First-principles data

crystal, space group, functional, lowest optical phonon frequency at Γ (imaginary shown as negative) [cm-1]
Al2GeSiO7, Cm, SevenNet-0+D3(BJ) (machine-learned potential), -37.60